Compound & Case & Functional & Remark & Result \\
\hline
the gas-phase dissociation VCl3(OEt) → VCl2(OEt) + Cl & - & CCSD(T)//ωB97X-D3(BJ) & not checked against measurements; some of this molecule's thresholds have a large triples correction & bond dissociation energy at 0 K 3.28 eV \\
InGaZnO$_{4}$ in the amorphous state & O atom (bonded to 1 In and 2 Ga; 2.75 Å from the defect) at an O vacancy (charge +2; the missing O was bonded to 1 In, 1 Ga and 2 Zn; nearest metals Zn at 1.9 Å, Ga at 2.0 Å, Zn at 2.4 Å, In at 2.5 Å and Ga at 3.2 Å) & LAK on r2SCAN geometries & such values missed their lab check; a learned potential made the glass & quadrupole coupling C_Q of ¹⁷O 4.97 MHz \\